## atomic O adsorbed on bare wurtzite ZnO(10-10), coverage 0.75 per nm²
rev-vdW-DF2//r²SCAN+rVV10 results
remark: not checked against measurements; a bond of the surface opens
adsorption energy (negative if bound): -2.15 eV
adsorption energy (against half a free O2 molecule): 0.93 eV

## Si₂Cl₆ on an a-SiO₂ surface with an OH density of 4.1 nm⁻², non-dissociative adsorption, θ = 0.69 nm⁻²
rev-vdW-DF2//r²SCAN+rVV10 results
remark: the same calculation in r2SCAN+rVV10 missed its lab check; one small patch, and a learned potential made the glass; the surface is metastable, as it has a lower form
adsorption energy (negative if bound): -0.70 eV

## N₂H₄ on O/Ru(0001) at an O precoverage of 11.8 atoms/nm², periodic surface cell of 1.02 square nanometres
optB88-vdW//rev-vdW-DF2 results
remark: the same calculation in rev-vdW-DF2 missed its lab check on clean surfaces
adsorption energy (negative if bound): -1.48 eV
change in adsorption energy from the clean surface (positive if weaker): 0.20 eV

## SiMe3(NEt2) adsorbed on bare Cu(111), non-dissociative adsorption, θ = 1.14 nm⁻²
rev-vdW-DF2 results
remark: the same calculation in r2SCAN+rVV10 missed its lab check
adsorption energy (negative if bound): -0.71 eV

## SiMe3F adsorbed on bare C54-TiSi2(001), non-dissociative adsorption, θ = 0.64 nm⁻²
optB88-vdW results
remark: not checked against measurements; the thin slab distorts; the surface is metastable, as it has a lower form; at best metastable, as a reacted form is lower in r2SCAN+rVV10
adsorption energy (negative if bound): -0.98 eV

## HNMe2 adsorbed on hydroxylated bixbyite In2O3(111), with 3.4 bridging OH per nm², non-dissociative adsorption, θ = 0.56 nm⁻²
ωB97M-V//r²SCAN+rVV10 results
remark: not checked against measurements
adsorption energy (negative if bound): -1.36 eV

## RuO₄ adsorbed on Cl-terminated Si(100)-(2×1) with one Cl per dimer atom, non-dissociative adsorption, θ = 0.85 nm⁻²
r²SCAN+rVV10 results
remark: not checked against measurements; at best metastable, as a reacted form is lower in r2SCAN+rVV10; a bond of the surface opens
adsorption energy (negative if bound): -1.81 eV

## cyclo[C(CH₂CH₃)CH₂CH₂CH₂CH]* on Si-terminated IrSi(011) (lattice axes b < a < c)
r²SCAN+rVV10//rev-vdW-DF2 results
remark: the same calculation in rev-vdW-DF2 missed its lab check
adsorption energy (negative if bound): -1.46 eV
formation energy (against CH4(g) and H2(g)): 5.20 eV